crystal, space group, functional, volume [Å³ per atom]
La7 O48 Sn1 Y24, R-3, HSE06 hybrid DFT, 15.5
ZnInPS, R3m, HSE06 hybrid DFT, 23.1
Au1 Bi2 La1, P4/nmm, rev-vdW-DF2, 27.8
As1 Cd1 Sb1 Sn1, Cc, r2SCAN meta-GGA, 31.5